With hybrid DFT (HSE06), we obtain for SiC2N4 (space group No. 224) (under biaxial strain of +3.6% in the (111) plane) a computed E_gap of 5.56 eV.

Calculations on C10HgMn2O10 (space group No. 2) (under biaxial strain of +1.5% in the (010) plane) with rVV10 yield a strain energy per atom of 0.415 meV atom⁻¹ and an average in-plane stress (tensile positive) of 0.281 GPa.

Calculations on CuCo (space group No. 164) (under 10 GPa) with MEAM (force field) yield a mean atomic volume of 10.9 Å^3/atom.

Calculations on Cd2PdPt3Y2 (space group No. 156) with DFT-PBEsol yield a lowest ω_opt(Γ) (< 0 if imaginary) of 52.28 cm⁻¹.

Calculations on Co3LaPu4 (space group No. 140) with DFT-PBEsol (remark: doubtful) yield a density ρ of 13.91 g cm⁻³, an average nearest-neighbor distance of 2.623 Å, a unit-cell parameter a of 10.27 Å, a unit-cell edge length c of 5.847 Å and a mean distance d_avg of the 6 nearest atoms from the La site of 2.868 Å.

With SCAN+rVV10, we obtain for Pt2PdSrO6 (space group No. 65) a computed Eg (direct) of 0.461 eV.

With hybrid DFT (HSE06), we obtain for Ba2SrI6 (space group P-62m) (-1.6% uniaxial strain along [11-20]) a unit-cell parameter a of 9.176 Å, a unit-cell edge length c of 5.072 Å, a density ρ of 5.105 g cm⁻³, an average nearest-neighbor distance of 3.512 Å, a distance from barium to the closest atom in its first coordination shell of 3.464 Å and a maximum distance from Ba to its first-shell neighbors of 3.780 Å.

With SevenNet-0 (machine-learned potential), we obtain for ramsdellite TiO2 (space group Pnma) (-1% biaxial strain in the (100) plane) a strain energy per atom of 1.449 meV atom⁻¹ and an average in-plane stress (tensile positive) of -1.941 GPa.

Calculations on AgSb2Br12 (space group No. 2) (under biaxial strain of -1.2% in the (001) plane) with r²SCAN+D3(BJ) yield a maximum distance from Br to its first-shell neighbors of 2.718 Å and a strain along the (001) plane normal of 1.231 %.

Calculations on ordered ZnS0.5Se0.5 (space group No. 160) with DFT-PBEsol yield a relative total energy (Cm phase taken as zero) of -1.47 meV atom⁻¹.

Calculations on Pt3TaSe8 (space group No. 12) (uniaxial strain ε = +1.6% along [001]) with DFT (LDA) yield an electronic density of states near the Fermi level (within about 0.4 eV) of 0.326 states/eV per atom.

Calculations on K2SF2Cl4 (space group No. 139) with DD-RSH-CAM yield a computed Eg (direct) of 4.520 eV.

Calculations on MnCo (space group No. 156) (+2.4% biaxial strain parallel to (10-10), zero out-of-plane strain) with r²SCAN-L (remark: doubtful) yield an electronic density of states near the Fermi level (within about 0.2 eV) of 1.159 states/eV per atom, a Fermi-surface average of vF of 2.545 10⁵ m/s, an electron spin polarization in an energy window around EF of -19.18 % and a largest atomic spin magnetic moment of 1.630 μ_B.

Calculations on FeCr2N (space group No. 194) with PBEsol+DMFT yield a computed E_gap of 0.00 eV.

With DFT (r2SCAN), we obtain for Cu2AgMn (space group No. 166) (under 5 GPa) a unit-cell parameter a of 4.227 Å, a unit-cell edge length c of 10.38 Å, a density ρ of 8.989 g cm⁻³, an average nearest-neighbor distance of 2.587 Å, a distance from manganese to the closest atom in its first coordination shell of 2.587 Å and a maximum distance from Mn to its first-shell neighbors of 2.603 Å.

With r²SCAN+rVV10, we obtain for ZrNbW4Cr2N4 (space group I4mm) (+2.4% uniaxial strain along [001]) a computed E_gap of 0.00 eV.